When CsAg2TaTe4 (Ama2, #40) is calculated with r²SCAN, the volume per atom is 37.3 Å3/atom. We ran r²SCAN on TaMo2S6 (Cmcm, #63) and found that its ρ_calc is 5.42 g/cm3, its energy above the convex hull of competing phases is 11 meV per atom, its cohesive energy per atom is 5.15 eV/atom and its density of states at the Fermi energy is 0.37 per eV per atom. When V2CrMnSi (Cm, #8) is calculated with r²SCAN, the incompressibility is 126 GPa. When YHf2N (P63/mmc, #194) is calculated with r²SCAN, the formation enthalpy is -0.83 eV/atom.